[ωB97M-V without VV10//ωB97X-D3(BJ)] gaseous TaCl5(NMe3), name: pentachloro(trimethylamine)tantalum: μ = 5.15 D
[PBEsol ΔSCF on r²SCAN+rVV10 geometries] bare amorphous InGaZnO4 substrate, O atom (bonded to C and Si, and to Ga of the surface) of intact adsorbed Si(OEt)4, adsorbed at a surface density of 0.86 × 10¹⁴ per cm² (remark: its lab check passed, but had no case like this; one small patch, and a learned potential made the glass; at best metastable, as a reacted form is lower): oxygen 1s ionisation energy referred to the adsorbate-free surface's vacuum level after calibration against a single measured line = 537.63 eV, ΔEB(O 1s) relative to the substrate line = 1.54 eV